| compound | symmetry | system | functional | root-mean-square displacement of Hg along one axis at 298 K by r2SCAN [Å] |
|---|---|---|---|---|
| HgZnGe2As4 | I-4, #82 | element: Hg | r²SCAN+rVV10, harmonic | 0.135 |